First-principles data

formula; symmetry; case; functional; result
indium gallium aluminum antimonide (InGaAlSb3); P3m1, trigonal; (11-20) facet, 8.9 Å slab; DFT-PBEsol; calculated band gap 0.67 eV
cadmium antimonide (CdSb); Pbca, orthorhombic; (010) facet, 4.1 Å slab; DFT-r2SCAN; E_vac − E_CBM 3.52 eV
Rb4PCl; Pmn2_1, orthorhombic; -; PET-OMat-S (machine-learned potential); formation energy from the elements -0.78 eV atom⁻¹
kesterite-type Cu2ZnGeTe4; -; Au dopant on a Zn site, site fraction 1/5; PET-OMAD-S (machine-learned potential); energy of substitution 0.90 eV